formula  symmetry  functional  remark  mixing energy relative to MnCu₃Te₄ and MnFe₃Te₄ in the P4̄3m structure [meV/atom]
Cu₂FeMnTe₄  P4̄2m, No. 111  AM05  not the ground state; doubtful: it includes the strain energy of another functional's geometry  -14.54